Task: estimate the r2SCAN meta-GGA result for hexagonal TaFeB₄ (space group P6/mmm).
Answer: DOS at E_F 0.20 per eV per atom